Calculated properties

MoSi2 in I4/mmm, cleavage through a sheet of Se on Si sites in the (001) plane, C11b structure, 2.44 Se per nm² or 1 per 4 primitive cells of the plane, neutral cell, cut between atomic planes 1.33 Å apart, with Si outermost on both sides | PBEsol on rescaled r2SCAN geometries (remark: not checked against measurements) | change in the rigid work of separation per Se atom (from the pure crystal's) -2.54 eV | peak traction (in rigid separation, estimated at r2SCAN's peak opening) 30.7 GPa | relative change in the peak traction (from the pure crystal's, estimated at r2SCAN's peak opening) -14.3 %